DFT results

Crystal & Symmetry & Case & Functional & Calculated energy gap [eV] & expt. \\
\hline
ZrPdIn$_2$ & Cmcm & (010) facet, film thickness 10.4 Å & LDA & 0.00 & - \\
Ga$_2$SeS & P$\bar{3}$m1 & 2D form, 3-layer stack & GLLB-SC & 2.78 & - \\
HfCu2 & P6/mmm & (10-11) surface, 6.7 Å film & HSE06 & 0.00 & - \\
Mg$_2$Zn$_2$Sn$_3$HgTe$_8$ & C2 & - & HSE06 & 0.80 & - \\
Zr$_2$Ni$_3$CuGa$_2$ & P3m1 & (11$\bar{2}$0) facet, film thickness 4.1 Å & HSE06 & 0.00 & - \\
Ca$_4$YIn$_5$ & P4/mmm & (110) facet, film thickness 10.7 Å & PBEsol & 0.00 & - \\
Ta4NbW3Ir2 & Amm2 & - & r²SCAN & 0.00 & - \\
pyroxene-type iron metagermanate & - & (001) facet, film thickness 10.0 Å & HSE06 & 1.78 & - \\
Li$_2$BaSrSb$_2$ & P$\bar{3}$m1 & (11$\bar{2}$0) facet, film thickness 12.1 Å & HSE06 & 1.55 & - \\
beryllium telluride (BeTe) & F$\bar{4}$3m & - & HSE06 & 2.66 & band gap = 2.8 eV \\
BaSr$_2$AlO & P4/mmm & - & r²SCAN-L & 0.00 & - \\
W7Ag & Cmmm & (010) surface, 8.9 Å film & HSE06 & 0.00 & - \\
Ge3C5 & Cm & - & HSE06 & 1.87 & - \\
W2B3 & Imm2 & - & N12 & 0.00 & - \\
LuAlO3 & Pnma & - & HSEsol & 7.61 & - \\
Pb$_4$O$_2$SBr$_2$ & C2/m & - & HSE06 & 2.41 & - \\